DFT results

* tetragonal Pb2SeTe (100) surface [I41/amd, tetragonal], 15.7 Å film: BLYP electron affinity (EA) 3.56 eV